When fluorine replacing oxygen (F_O) in sinoite (disilicon dinitride oxide) (net spin 0 μB at charge +1 and 1 μB at charge 0) is calculated with HISS (remark: one charge is never the lowest (negative U); one vibration describes it poorly; such values missed their lab check), the Huang Rhys factor (charge +1, from the geometry of charge 0) is 50, the effective phonon energy (charge +1, along the +1/0 configuration coordinate) is 52 meV, the effective phonon energy (charge 0, along the +1/0 configuration coordinate) is 40 meV and the emission width at 0 K (hole capture at charge 0) is 0.65 eV.

We ran HSE on a native zirconium interstitial (Zr_i) in monoclinic zirconia (net spin 0 μB at charge 0 and 1 μB at charge -1, in a metastable form at charge 0) (remark: one vibration describes it poorly; from an extrapolated curve; such values missed their lab check) and found that its Huang Rhys factor (charge -1, from the geometry of charge 0) is 43.

When fluorine at an interstitial site (F_i) in cubic indium oxide (net spin 1 μB at charge 0 and 0 μB at charge -1) is calculated with HISS (remark: one vibration describes it poorly; from an extrapolated curve; such values missed their lab check), the Huang Rhys factor (charge 0, from the geometry of charge -1) is 64.

When antimony replacing yttrium (Sb_Y) in cubic yttrium oxide (on the Y site with 6 O neighbours at a mean 2.28 Å, net spin 0 μB at charge -2 and 1 μB at charge -3) is calculated with r²SCAN (remark: it has rearranged away from the named sites; one charge is never the lowest (negative U); one vibration describes it poorly; one charge would lose its carrier to a band; such values missed their lab check), the Huang Rhys factor (charge -2, from the geometry of charge -3) is 93, the effective phonon energy (charge -2, along the -2/-3 configuration coordinate) is 18 meV and the effective phonon energy (charge -3, along the -2/-3 configuration coordinate) is 17 meV.

When a silicon-site vacancy paired with phosphorus replacing silicon (V_Si–P_Si) in α-quartz silica (net spin 0 μB at charge -1 and 1 μB at charge -2) is calculated with DD-r²SCAN (remark: a lower electronic state was found; one charge is never the lowest (negative U); one vibration describes it poorly; such values missed their lab check), the Huang Rhys factor (charge -1, from the geometry of charge -2) is 130, the effective phonon energy (charge -1, along the -1/-2 configuration coordinate) is 38 meV, the Huang Rhys factor (charge -2, from the geometry of charge -1) is 220 and the effective phonon energy (charge -2, along the -1/-2 configuration coordinate) is 20 meV.

When an arsenic-site vacancy paired with zinc replacing gallium (V_As–Zn_Ga) in gallium arsenide (net spin 0 μB at charge 0 and 1 μB at charge -1, in a metastable form at charge 0) is calculated with HSE (remark: one charge is never the lowest (negative U); one vibration describes it poorly; such values missed their lab check), the Huang Rhys factor (charge 0, from the geometry of charge -1) is 33, the effective phonon energy (charge 0, along the 0/-1 configuration coordinate) is 11 meV, the Huang Rhys factor (charge -1, from the geometry of charge 0) is 40, the effective phonon energy (charge -1, along the 0/-1 configuration coordinate) is 12 meV and the emission width at 0 K (hole capture at charge -1) is 0.13 eV.

When nitrogen replacing oxygen (N_O) in anatase titanium dioxide (net spin 1 μB at charge +2 and 0 μB at charge +1, in a metastable form at charge +1) is calculated with HISS (remark: one charge is never the lowest (negative U); it has rearranged away from the named sites; a lower electronic state was found; one vibration describes it poorly; such values missed their lab check), the Huang Rhys factor (charge +2, from the geometry of charge +1) is 58, the effective phonon energy (charge +2, along the +2/+1 configuration coordinate) is 23 meV, the Huang Rhys factor (charge +1, from the geometry of charge +2) is 36 and the effective phonon energy (charge +1, along the +2/+1 configuration coordinate) is 37 meV.

We ran HSE on C on Al's site in wurtzite AlN (space group P63mc) (net spin 0 μB at charge -1 and 1 μB at charge -2, in a metastable form at charge -1) (remark: it has rearranged away from the named sites; one charge is never the lowest (negative U); one vibration describes it poorly; from an extrapolated curve; such values missed their lab check) and found that its Huang Rhys factor (charge -2, from the geometry of charge -1) is 62.

We ran HSE on germanium replacing hafnium (Ge_Hf) in ordered Hf0.5Zr0.5O2 (space group Pc) (net spin 0 μB at charge 0 and 1 μB at charge -1) (remark: one charge is never the lowest (negative U); one vibration describes it poorly; such values missed their lab check) and found that its Huang Rhys factor (charge 0, from the geometry of charge -1) is 43, its effective phonon energy (charge 0, along the 0/-1 configuration coordinate) is 39 meV and its effective phonon energy (charge -1, along the 0/-1 configuration coordinate) is 28 meV.

When hydrogen at an interstitial site paired with arsenic replacing silicon (H_i–As_Si) in 4H-silicon carbide (on the hexagonal site of Si, net spin 0 μB at charge +2 and 1 μB at charge +1, in a metastable form at charge +1) is calculated with HSE (remark: one charge is never the lowest (negative U); the pair isn't bound at some charges; one vibration describes it poorly; such values missed their lab check), the Huang Rhys factor (charge +2, from the geometry of charge +1) is 18, the effective phonon energy (charge +2, along the +2/+1 configuration coordinate) is 148 meV and the effective phonon energy (charge +1, along the +2/+1 configuration coordinate) is 76 meV.

We ran r²SCAN on Si on Al's site in α-Al2O3 (space group R-3c) (net spin 1 μB at charge -2 and 0 μB at charge -3) (remark: one vibration describes it poorly; one charge would lose its carrier to a band; such values missed their lab check) and found that its Huang Rhys factor (charge -2, from the geometry of charge -3) is 57, its effective phonon energy (charge -2, along the -2/-3 configuration coordinate) is 42 meV, its effective phonon energy (charge -3, along the -2/-3 configuration coordinate) is 38 meV and its emission width at 0 K (hole capture at charge -3) is 0.61 eV.

We ran HSE on a tin substitutional paired with a sulfur substitutional (Sn_Ge–S_Ge) in germanium (net spin 1 μB at charge +1 and 0 μB at charge 0) (remark: it has rearranged away from the named sites; one vibration describes it poorly; from an extrapolated curve; such values missed their lab check) and found that its Huang Rhys factor (charge +1, from the geometry of charge 0) is 44.